Calculated properties

Task: estimate the PET-MAD-S 1.6 (machine-learned potential) result for AlZn2Nb [P4/mmm] (remark: without LO-TO splitting).
Answer: highest-frequency Γ mode without LO–TO splitting 344 cm^-1

Task: estimate the DFT-PBEsol result for Ti3Ir2NiPb2Si [Amm2].
Answer: calculated bandgap 0.00 eV